orthorhombic PdBa [Cmcm] | DFT-r2SCAN | averaged Ba self-IFC: 48 N/m | averaged Pd self-IFC: 36 N/m